First-principles data

- am-InGaZnO₄, Zn atom (bonded to 3 O at 1.89 to 1.93 Å), defect-free quenched configuration #1: r2SCAN with semicore states (remark: such values missed their lab check; a learned potential made the glass) zinc-67 quadrupolar coupling C_Q 52.4 MHz